DFT results

formula; symmetry; case; functional; remark; result
Ti3Al3Si2C4; P-3m1, trigonal; neutral titanium-on-aluminum antisite defect (6-fold site), vs. pure elements, 48 atoms/cell; MACE-MPA-0 (machine-learned potential); -; formation energy -2.14 eV
ordered RuGe0.125Si0.875; P4/mmm, tetragonal; -; SevenNet-l3i5 (machine-learned potential); -; B_0 268 GPa
Hf2MoPtSi2; Pmn21, orthorhombic; zirconium on the hafnium site (9-fold site), 1 out of 8; optB88-vdW; doubtful: it includes the strain energy of another functional's geometry; substitutional energy -0.05 eV
Mg8Ag2In; Imm2, orthorhombic; cadmium on the indium site, 1 out of 4; r2SCAN+rVV10; -; density of states N(E) averaged over approximately E_F ± 0.4 eV 0.292 states/eV per atom